r2SCAN meta-GGA gives hexagonal MnRuAs in P-62m an energy of formation of -0.4 eV per atom.
an optimally tuned hybrid (PBE-based) gives Ba3Cu2H8 in R-3m a tuned share of exact exchange at short range of 23.8 % and a spread of the Wannier function that it's tuned on of 3.22 Å².
r2SCAN+rVV10 gives tetragonal LiYF$_4$ a density-of-states mass of the electrons of 6.13 mₑ, an electron mass in the lightest direction of 9.79 mₑ, an electron mass in the heaviest direction of 12.81 mₑ, an electrons' distance to the next band at their edge of 0.13 eV, a density-of-states mass of the holes of 20.62 mₑ and a hole mass in the lightest direction of 8.36 mₑ.
DFT (PBE) gives the HO–Si(NH)–S–Si–SH dimer configuration under an applied strain of +2% a strain and crowding energy of 1.15 eV per dimer.
r2SCAN+rVV10 gives rhombohedral ZnAl$_2$Se$_3$S(0001) in R-3m a semilocal ionisation energy of 5.36 eV and a semilocal electron affinity of 3.28 eV.
DFT (PBE) gives trigonal RbCu$_4$S$_4$(10-13) in P-3m1 a surface energy of 0.2 J/m².
r2SCAN meta-GGA gives tetragonal NpAs$_2$ in P4/nmm a largest atomic moment of 3.11 μB, a magnetisation of 0.00 T, a size of the spin polarisation at Fermi level of 0.0 % and a lead of parallel spins over the best other order of -14 meV per magnetic atom. In experiments on it, the ordered moment is 1.45 μB (ZrSiS type, for Np).
r2SCAN meta-GGA predicts that NiO2 in P42/mnm has a calculated band gap of 0.0 eV.
r2SCAN meta-GGA gives Si: the Si(001) surface with 1 F, 1 Ge and 1 H added, and 1 Si removed, structure 5c8536 an energy from the start of -0.42 eV.
HSE06 hybrid DFT predicts that cubic NaCaSb in F-43m has a calculated band gap of 2.2 eV.
r2SCAN meta-GGA predicts that tetragonal ThNiAs$_2$ in P4/nmm has a density of 9.37 g/cm³, an energy above competing phases of 52 meV/atom, a cohesive energy of 5.07 eV/atom and a states at Fermi level of 0.85 per eV per atom.
VASP (PBEsol with hybrid band edges) gives ZnSe with 11% ZnTe, doped with 10^17.3 cm⁻³ As, grown at 800 °C with anion share 0.5 (remark: in holes, at the solubility limit) a log10 of the doping limit per cm³ of 12.35.